Calculated properties

At the DFT (PBEsol) level, Al<sub>6</sub>Ni<sub>3</sub>Pt<sub>2</sub>Ti in Amm2, no. 38 (+1.5% uniaxial strain along [100]) (remark: doubtful: the average over energy may be far from the value at the Fermi level itself, and can even change the other way) shows a density of states within about 0.4 eV of the Fermi level of 0.473 states/eV per atom.
According to MS2, W2NbAl5 in I4/mmm has a density of states within about 0.2 eV of the Fermi level of 0.536 states/eV per atom.
At the PET-OMat-S (machine-learned potential) level, CdPb<sub>4</sub>S<sub>3</sub>Se<sub>2</sub> in I4/mmm, no. 139 (+2.4% uniaxial strain along [001], other dimensions held) shows an energy relative to the unstrained cell of 3.195 meV/atom and a uniaxial stress, positive in tension of 1.360 GPa.
At the r2SCAN meta-GGA level, Au<sub>6</sub>CoPd in I4/mmm, no. 139 shows a net moment of 0.26 μB per atom.
At the r2SCAN meta-GGA level, Hf4MnRh3 in P4/mmm shows a volume of 16.8 Å³ per atom.
At the PBEsol+DMFT level, BaNb<sub>5</sub>O<sub>8</sub> in P4/m, no. 83 shows a largest lasting moment of a d shell in the paramagnet of 0.085 μB, a largest instantaneous moment of a d shell of 1.540 μB and a mass enhancement of the quasiparticles of 1.105.
According to MACE-MPA-0+D3(BJ) (machine-learned potential), gold trichloride (AuCl<sub>3</sub>) in P2<sub>1</sub>/c, no. 14 (+3% biaxial strain in the (001) plane) has an energy relative to the unstrained cell of 2.037 meV/atom and a mean in-plane stress, positive in tension of 0.334 GPa.
At the AK13 level, C<sub>3</sub>H<sub>6</sub>MoN<sub>2</sub>O<sub>6</sub> in P2<sub>1</sub>/m, no. 11 (at 1.5 GPa) (remark: doubtful) shows a hole mass (harmonic mean over directions) of 7.990 m_e.
According to r2SCAN meta-GGA, CsCaBi in P4/nmm (at 3 GPa) has a volume of 40.1 Å³ per atom.
At the r2SCAN meta-GGA level, Nb<sub>5</sub>Ni<sub>2</sub> in I4/mmm, no. 139 (at 4 GPa) shows a density of states within about 0.2 eV of the Fermi level of 0.962 states/eV per atom.
At the PET-OMAD-S (machine-learned potential) level, Al<sub>7</sub>As<sub>8</sub>Sb in Pmm2, no. 25 shows a lowest optical phonon at the zone centre (negative if imaginary) of 23.30 cm⁻¹.
According to vdW-DF-cx+SOC, Co<sub>2</sub>CuIn<sub>2</sub> in I4/mmm, no. 139 has a calculated band gap of 0.00 eV.